Simulation summary

compound; symmetry; functional; B_0 [GPa]
BaPb2 intermetallic; P-3m1; r2SCAN+rVV10; 35
Ti5Fe2AlC5 (titanium iron aluminum carbide); P4/mmm; r²SCAN; 211
Al2TiO4 (aluminum titanium oxide); Fd-3m; r2SCAN+U; 196
BiThPaO6 (bismuth thorium protactinium oxide); Imm2; r²SCAN; 192